Calculated properties

Crystal  Theory  Remark  Adsorption energy from the free atom, once it has entered or rearranged the surface [eV]
single Ru adatom on Bi-substituted Mo(110) (Bi in 1/4 of the top layer)  r2SCAN+rVV10  this method missed its lab check on metal adatoms; the added element's arrangement is assumed; one such structure, met by chance  -7.094
single Ru adatom at an A step (with a square microfacet), with Zn in every third site of its edge, of Ru(0001)  PBEsol  the same calculation in r2SCAN+rVV10 missed its lab check on metal adatoms; the added element's arrangement is assumed; one such structure, met by chance  -7.682
single Mo adatom on 1 ML pseudomorphic Zn/Cu(100)  r2SCAN+rVV10  this method missed its lab check on metal adatoms; the added element's arrangement is assumed; one such structure, met by chance  -3.949